formula; method; remark; result
2D heterostructure MoTeSe/W0.75Mo0.25Te2; r²SCAN+rVV10 with HSE06 band edges; -; electron barrier from W0.75Mo0.25Te2 into MoTeSe -0.490 eV
2D heterostructure InOCl/GeSe; r²SCAN+rVV10 with HSE06 band edges; -; electron barrier from GeSe into InOCl -1.27 eV
MoTeSe on PdSe2; r²SCAN+rVV10 with HSE06 band edges; -; electron barrier from PdSe2 into MoTeSe -0.482 eV
2D heterostructure PbI2/PdS2; r²SCAN+rVV10 with HSE06 band edges; -; electron barrier from PdS2 into PbI2 -0.280 eV
2D heterostructure GeS/WSe2; r²SCAN+rVV10 with HSE06 band edges; -; electron barrier from WSe2 into GeS 0.422 eV
2D heterostructure W0.75Mo0.25Te2/SnS2; r²SCAN+rVV10 with HSE06 band edges; unreliable, as it has next to no gap; electron barrier from SnS2 into W0.75Mo0.25Te2 1.21 eV
2D heterostructure W0.5Mo0.5Te2/MoTeSe; r²SCAN+rVV10 with HSE06 band edges; -; electron barrier from MoTeSe into W0.5Mo0.5Te2 0.468 eV
MoSeS on Mo0.75W0.25Se2; r²SCAN+rVV10 with HSE06 band edges; -; electron barrier from Mo0.75W0.25Se2 into MoSeS -0.632 eV
2D heterostructure CdI2/HfNCl; r²SCAN+rVV10 with HSE06 band edges; -; electron barrier from HfNCl into CdI2 0.571 eV
WSi2N4 on MoTeSe; r²SCAN+rVV10 with HSE06 band edges; -; electron barrier from MoTeSe into WSi2N4 1.19 eV
2D heterostructure PbO/MgAl2Se4; r²SCAN+rVV10 with HSE06 band edges; -; electron barrier from MgAl2Se4 into PbO 1.49 eV
2D heterostructure WSSe/SiH; r²SCAN+rVV10 with HSE06 band edges; -; electron barrier from SiH into WSSe -0.671 eV
GaGeTe on HfS2; r²SCAN+rVV10 with HSE06 band edges; -; electron barrier from HfS2 into GaGeTe 1.03 eV
SnSe2 on InSe; r²SCAN+rVV10 with HSE06 band edges; -; electron barrier from InSe into SnSe2 -0.952 eV
2D heterostructure HfNCl/SiH; r²SCAN+rVV10 with HSE06 band edges; -; electron barrier from SiH into HfNCl -1.44 eV
2D heterostructure W0.25Mo0.75S2/WSe2; r²SCAN+rVV10 with HSE06 band edges; -; electron barrier from WSe2 into W0.25Mo0.75S2 -0.557 eV